Computed values

Calculations on the reaction PCl3 → PCl2* + Cl* (opening one of the surface's Si-Si bonds) on Si(100)-(2×1), with one H on each dimer atom (1.18 nm² cell) with ωB97M-V//r²SCAN+rVV10 (remark: r2SCAN+rVV10 missed its lab check on barriers) yield an activation barrier (from the adsorbed state) of 1.76 eV and a transition-state energy (relative to the separated reactants) of 1.37 eV.
Calculations on the reaction N-H* + MoCl5 → N-MoCl4* + HCl on AlN(0001) with three NH2 and one NH3 per four surface Al atoms (slab cell with a surface area of 1.00 nm²) with rev-vdW-DF2//r²SCAN+rVV10 (remark: r2SCAN+rVV10 missed its lab check on barriers; a lower path may exist; a proton moves first, over the path's highest saddle; includes a surface proton's move; other bonds change too; the polar slab has an unscreened field) yield an activation barrier (from the adsorbed state) of 0.62 eV.